First-principles data

The model's only Zr atom bonded to five O in the amorphous ZrO2 in a stack of amorphous ZrO2 on an amorphous SiO2 substrate was studied in PBEsol on HSE06 geometries (remark: atoms' shifts narrowly missed their lab check; one small model of the interface), where its initial-state Zr 3d binding-energy shift (relative to the mean line inside the amorphous ZrO2) equals 0.00 eV.